{"formula": "ZnCd2S2Se", "sg": "No. 44", "xc": "DFT-PBEsol", "lowest ω_opt(Γ) (< 0 if imaginary) [1/cm]": 52.32, "average lattice thermal conductivity at room temperature [W/(m K)]": 9.699, "direction-averaged lattice contribution to the thermal conductivity at room temperature with every element isotopically pure [W/(m K)]": 10.01}
{"formula": "Zn3PbS4", "sg": "No. 215", "xc": "MACE-MPA-0 (machine-learned potential)", "lowest ω_opt(Γ) (< 0 if imaginary) [1/cm]": 46.46}
{"formula": "SnZn2BaGe", "sg": "No. 44", "xc": "PET-MAD-S 1.6 (machine-learned potential)", "lowest ω_opt(Γ) (< 0 if imaginary) [1/cm]": 44.03}
{"formula": "CoZrMg", "sg": "No. 63", "case": "at 6 GPa", "xc": "DFT (r2SCAN)", "lowest ω_opt(Γ) (< 0 if imaginary) [1/cm]": 100.4}
{"formula": "ScLuB2O6", "sg": "No. 148", "xc": "DFT (r2SCAN)", "lowest ω_opt(Γ) (< 0 if imaginary) [1/cm]": 131.1}
{"formula": "lutetium(III) selenide", "sg": "No. 164", "xc": "DFT-PBEsol", "lowest ω_opt(Γ) (< 0 if imaginary) [1/cm]": 42.73, "relative permittivity εr (electronic contribution, averaged over directions)": 7.177, "mean long-wavelength refractive index": 2.679, "ne − no": -0.538}
{"formula": "Bi2SSe2", "sg": "No. 166", "xc": "rVV10", "lowest ω_opt(Γ) (< 0 if imaginary) [1/cm]": 38.48, "average lattice thermal conductivity at room temperature [W/(m K)]": 2.171, "lattice contribution to the thermal conductivity normal to the c axis at room temperature [W/(m K)]": 2.712, "c-axis lattice thermal conductivity at room temperature [W/(m K)]": 1.090, "direction-averaged lattice contribution to the thermal conductivity at room temperature with every element isotopically pure [W/(m K)]": 2.180}
{"formula": "TiMo4Al3", "sg": "I4/mmm", "xc": "DFT (r2SCAN)", "lowest ω_opt(Γ) (< 0 if imaginary) [1/cm]": 96.45}
{"formula": "Al7Ru", "sg": "No. 69", "xc": "PET-OMat-S (machine-learned potential)", "lowest ω_opt(Γ) (< 0 if imaginary) [1/cm]": 136.1}
{"formula": "Ta2BaAs2O11", "sg": "No. 166", "case": "+1.2% biaxial strain in the (11-20) plane", "xc": "DFT (r2SCAN)", "lowest ω_opt(Γ) (< 0 if imaginary) [1/cm]": -71.62, "relative permittivity εr (electronic contribution, averaged over directions)": 3.569, "mean long-wavelength refractive index": 1.889}
{"formula": "Lu2TeS", "sg": "No. 160", "xc": "PET-MAD-S 1.6 (machine-learned potential)", "lowest ω_opt(Γ) (< 0 if imaginary) [1/cm]": 102.5}
{"formula": "InPS", "sg": "No. 11", "xc": "DFT-PBEsol", "lowest ω_opt(Γ) (< 0 if imaginary) [1/cm]": 46.73}
{"formula": "wolframite InTaO4", "sg": "P2/c", "xc": "HSE12s", "lowest ω_opt(Γ) (< 0 if imaginary) [1/cm]": 114.1}
{"formula": "ZrSn2S4Se2", "sg": "P3m1", "case": "at 2 GPa", "xc": "rVV10", "lowest ω_opt(Γ) (< 0 if imaginary) [1/cm]": 27.78}
{"formula": "Sn3CdO4", "sg": "No. 38", "xc": "rVV10", "lowest ω_opt(Γ) (< 0 if imaginary) [1/cm]": 65.18}
{"formula": "RhLuH6", "sg": "No. 166", "xc": "SevenNet-0 (machine-learned potential)", "lowest ω_opt(Γ) (< 0 if imaginary) [1/cm]": -73.24}
{"formula": "CaPtPb2O6", "sg": "Cmmm", "xc": "DFT (LDA)", "lowest ω_opt(Γ) (< 0 if imaginary) [1/cm]": 67.69}
{"formula": "CdZnMg4S6", "sg": "No. 12", "xc": "MACE-MPA-0 (machine-learned potential)", "lowest ω_opt(Γ) (< 0 if imaginary) [1/cm]": 43.96}
{"formula": "Ge5STe4", "sg": "No. 166", "xc": "DFT-PBEsol", "lowest ω_opt(Γ) (< 0 if imaginary) [1/cm]": -100.4}
{"formula": "CuSrSi", "sg": "No. 194", "xc": "PET-MAD-S 1.6 (machine-learned potential)", "lowest ω_opt(Γ) (< 0 if imaginary) [1/cm]": 83.73}
{"formula": "AlIn2NAs2", "sg": "No. 156", "xc": "DFT-PBEsol", "lowest ω_opt(Γ) (< 0 if imaginary) [1/cm]": 36.53}
{"formula": "TiAl2MgO6", "sg": "No. 146", "case": "-1.2% uniaxial strain along [0001]", "xc": "rigid-ion Morse (force field)", "lowest ω_opt(Γ) (< 0 if imaginary) [1/cm]": 232.0}
{"formula": "Bi2Au3KRb2", "sg": "No. 166", "case": "at 2 GPa", "xc": "DFT-PBEsol", "lowest ω_opt(Γ) (< 0 if imaginary) [1/cm]": 31.23}
{"formula": "AlGa3BAs5", "sg": "No. 160", "xc": "DFT-PBEsol", "remark": "doubtful: differences from other cells or methods may come from unequal k-meshes, smearings or other settings", "lowest ω_opt(Γ) (< 0 if imaginary) [1/cm]": 45.28}